DFT results

| crystal | case | method | remark | adsorption energy difference from the bare surface (positive if weaker) [eV] |
|---|---|---|---|---|
| CH2OH adsorbed on ethylbenzene-precovered Ru(10-15) (1.8 PhEt/nm²) | 1.69 nm² cell, PhEt: ethylbenzene | rev-vdW-DF2 | this method missed its lab check on clean surfaces; the clean surface's cell may differ in width | 0.48 |